Q: What does MACE-MPA-0 (machine-learned potential) give for Cu3NbSe2S2 (Cmm2) (biaxially strained by +1% in the (001) plane)?
A: The E_strained − E_unstrained is 1.233 meV per atom and the mean in-plane stress σ∥ (positive = tensile) is 0.862 GPa.